{"compound": "triclinic C9H11BO4", "space_group": "P-1, No. 2", "method": "r²SCAN+rVV10", "C 2p electron count per atom (filled states)": 2.7, "occupied C 2p band center relative to the valence band maximum [eV]": -5.04, "H 1s electron count per atom (filled states)": 0.6, "occupied H 1s band center relative to the valence band maximum [eV]": -5.46, "B 2p electron count per atom (filled states)": 1.3, "occupied B 2p band center relative to the valence band maximum [eV]": -5.00}